DFT results

[r²SCAN] CoFe3Ti4 (Pmmm, orthorhombic): nearest-neighbour Ti–Fe distance = 2.55 Å, nearest-neighbour Ti–Co distance = 2.57 Å
[r²SCAN] Al9Ca2Ba (R-3m, rhombohedral): C11 = 100 GPa, C12 = 36.3 GPa, C13 = 36.5 GPa, C33 = 119 GPa, C44 = 36.7 GPa, C14 = -7.0 GPa